| Formula | Space group | Case | Theory | Remark | Result |
|---|---|---|---|---|---|
| low-cristobalite SiO2(101) covered with NH2 at an areal density of 4.9 nm⁻² | - | surface Si atom (bonded to 3 O, and to O of the adsorbate; 1.6 Å below the adsorbate-free surface's top heavy atom) beside reacted CO (turned into CH2NO (with NH2 from the slab, on Si)), adsorbate coverage of 0.61 per nm² | r²SCAN ΔSCF on r²SCAN+rVV10 geometries | its lab check passed, but had no case like this; one of several forms of this termination; the surface is metastable, as it has a lower form; other products may be lower | core-level Si 2p3/2 binding energy (from the vacuum level of the adsorbate-free surface, calibrated to one measured line) 107.31 eV; core-level Si 2p3/2 binding-energy shift (relative to the substrate's own line) 0.29 eV; initial-state part of the Si 2p3/2 shift (relative to the substrate's own line) 0.29 eV; final-state (screening) part of the Si 2p3/2 shift (relative to the substrate's own line) 0.00 eV |
| SiHI3 bound to the Si-terminated (210) face of HfSi (unit cell with b < c < a) | - | - | optB88-vdW//rev-vdW-DF2 | the same calculation in rev-vdW-DF2 missed its lab check; an adsorbate has partly split; some starts fell apart, so it may be short-lived | adsorption energy (negative if bound) -2.55 eV; formation energy (against HI(g), SiH4(g) and H2(g)) -4.61 eV |
| the aqueous cleavage of the Si-O bond of Si(OSiH3)3-OSiH3 (a cluster model of SiO2) by HF2⁻ with NH4⁺ | - | 3 further explicit waters, etchant at 1 mol/L, its parts already together, associative path | LC-ωPBE-D3(BJ)/SMD//B3LYP-D4 | this method missed its lab check | Gibbs energy barrier at 25 °C (largest rise from the reactants or any minimum reached first) 58.0 kJ/mol; log10 of the Eyring rate per bond in s⁻¹ (25 °C, 1 mol/L of preassociated etchant) 2.6 |
| amorphous mixed oxide of indium, gallium and zinc in the atomic proportions 1:3:2 | - | O atom (bonded to 2 Ga and 1 Zn; 3.08 Å from the defect) at an O vacancy (charge 0; the missing O was bonded to 2 In and 2 Zn; nearest metals Zn at 1.4 Å, In at 1.8 Å, Zn at 2.3 Å, In at 3.1 Å and Zn at 3.2 Å) | HSE06 on r²SCAN geometries | such values missed their lab check; a learned potential made the glass | quadrupole coupling C_Q of ¹⁷O 5.54 MHz |
| w-AlN | - | Be–Sc defect pair (Be_Al–Sc_Al), charge -1, atom: Sc with 5 N at 2.01 to 2.82 Å, part of the defect | r2SCAN | - | Bader charge of Sc (ground state) 1.85 e |
| monoclinic HfO2 | P21/c, no. 14 | Ti–N defect pair (Ti_Hf–N_i), N↑ − N↓ equivalent to 0 μB at q = -1 and 1 μB at q = -2, higher-lying local minimum at q = -1 | HISS | one charge is never the lowest (negative U); such values missed their lab check | relaxation energy (charge -1, from the geometry of charge -2) 1.00 eV; Huang Rhys factor (charge -1, from the geometry of charge -2) 17; effective phonon energy (charge -1, along the -1/-2 configuration coordinate) 52 meV; relaxation energy (charge -2, from the geometry of charge -1) 1.05 eV; Huang Rhys factor (charge -2, from the geometry of charge -1) 19; effective phonon energy (charge -2, along the -1/-2 configuration coordinate) 50 meV |
| amorphous mixed oxide of indium, gallium and zinc in the atomic proportions 1:3:6 | - | O atom (bonded to 1 Ga and 2 Zn; 2.71 Å from the defect) at an O vacancy with one H 3.6 Å away (charge -1; as H on metal; the missing O was bonded to 4 Zn; the metals nearest to the vacant site are Zn at 1.6 Å, In at 1.6 Å, Zn at 1.9 Å, Zn at 3.3 Å and Zn at 3.5 Å) | r2SCAN | such values missed their lab check; a learned potential made the glass; metals trap two of the electrons, and in HSE06 such forms are almost never as stable as charge +1 | quadrupole coupling C_Q of ¹⁷O 4.34 MHz; field-gradient asymmetry η 0.10 |
| ordered Hf0.5Zr0.5O2 | Pc, no. 7 | substitutional Fe impurity at the Hf site, N↑ − N↓ equivalent to 5 μB at q = -1 and 4 μB at q = -2 | HISS + one-dimensional multiphonon theory with HSE06 coupling | such values missed their lab check badly, and real capture can be far faster | direct multiphonon capture cross-section at 300 K (electron capture at charge -1) 4.7e-24 cm² |
| an extra Ir atom in amorphous Sc2O3 | - | charge 0, mean over cells' lowest sites | HSE06 on r²SCAN geometries | not checked against measurements; a learned potential made the glass | solution energy (against a free Ir atom) -2.90 eV |
| SiMe3(NMe2) adsorbed on Si(111), with one OH on each top Si atom | - | coverage 0.87 per nm², intact | HSE06-D3//r²SCAN+rVV10 | not checked against measurements; an idealized termination | adsorption energy (negative if bound) -0.75 eV |
| S-doped 4H-SiC (P6₃mc, 1.3×10²¹ cm⁻³, 2.78% of Si sites substituted) | - | q = 0 dopants repeated periodically, hexagonal site bonded to 4 C, r2SCAN lattice constants of the undoped host, Cₛ site symmetry, spin-orbit omitted | HSE06 on r²SCAN geometries | not checked against measurements; another form is close in energy, and other methods may prefer it | shift of the valence band edge on doping (aligned at the host's cores) 0.036 eV; spectral weight kept by the valence band edge 83 %; share of the valence band edge on S 5.2 %; shift of the conduction band edge on doping (aligned at the host's cores) 0.012 eV; spectral weight kept by the conduction band edge 72 %; share of the conduction band edge on S 8.0 % |
| O substituting for N at the Σ3 (111)[1-10] symmetric tilt grain boundary in rock-salt TiN | - | solute concentration at the boundary of 1 atom/0.70 nm² | RPBE | not checked against measurements | segregation energy from a substitutional site in bulk TiN (negative if bound) (most stable site) -0.06 eV |